First-principles data

Task: estimate the r2SCAN0 result for CsRbBr2 [#123] (remark: doubtful: it includes the strain energy of another functional's geometry).
Answer: alloy formation enthalpy from the Fm-3m parent compounds RbBr and CsBr 12.92 meV/atom